Simulation summary

At the HSE level, Br_O in monoclinic HfO2 (space group P21/c) (charge +2, spin 1/2, on the O site with 3 Hf at a mean 2.08 Å, about C1 symmetry, nucleus: O with 3 Hf at 2.04 to 2.15 Å, 2.64 Å from the atom with the most spin) (remark: this charge is never the stable one) shows a principal ¹⁷O hyperfine value (smallest in size) of -1.36 MHz, a principal ¹⁷O hyperfine value (middle in size) of -1.61 MHz, a principal ¹⁷O hyperfine value (largest in size) of -19.8 MHz and a core-polarization part of the isotropic ¹⁷O hyperfine coupling of 5.05 MHz.
According to HSE, the Zr_Al–C_Al pair in α-Al2O3 (charge -1, spin 1/2, about C1 symmetry, nucleus: O with 3 Al at 1.77 to 1.88 Å, 2.45 Å from the atom with the most spin) (remark: this charge is never the stable one) has a principal ¹⁷O hyperfine value (smallest in size) of -18.8 MHz, a principal ¹⁷O hyperfine value (middle in size) of -18.9 MHz, a principal ¹⁷O hyperfine value (largest in size) of -33.8 MHz and a core-polarization part of the isotropic ¹⁷O hyperfine coupling of 3.49 MHz.